Calculated properties

Compound & Symmetry & Theory & Result \\
\hline
La$_{4}$SnTe$_{3}$ & Cmmm & r2SCAN meta-GGA & ω$_{p}$,mid/ω$_{p}$,max (principal values) 0.99; fraction of incident solar radiation absorbed by a flat surface 63 %; daylight transmittance at a film thickness of 10 nm 49 %; plasmonic quality factor −ε$_{1}$/ε$_{2}$ at 633 nm 0.00; R at 633 nm 33 %; reflectance difference between polarizations at 633 nm 2 points \\
AlGe & Pnnm & r2SCAN meta-GGA & E$_{form}$ 0.04 eV atom⁻¹ \\